DFT-HSE06 gives a B–Na defect pair (B_Mg–Na_Mg) in rock-salt magnesium monoxide (charge -1, spin 1/2, about Cs symmetry, nucleus: Na with 6 O at 2.17 to 2.23 Å and 1 B at 2.56 Å, part of the defect, 2.56 Å from the atom with the most spin) (remark: the isotropic part lacks core polarization) an isotropic ²³Na hyperfine coupling a of 9.47 MHz and an axial ²³Na hyperfine coupling b (A∥ = a + 2b) of 0.57 MHz.